Compound	Space group	Method	Result
Cs2Ta3I6Cl3	C2/m	rev-vdW-DF2	E_f -1.08 eV per atom
CsCrCl3	C2/c	r2SCAN+rVV10	magnetic moment 0.00 Bohr magnetons per atom
Tl2BrCl	P2_1/m, No. 11	r2SCAN+rVV10	ρ 6.69 g/cm^3; cohesive energy (E_coh) 2.92 eV per atom
ScTi	P-6m2	DFT (PBE)	volume 20.6 Å³ per atom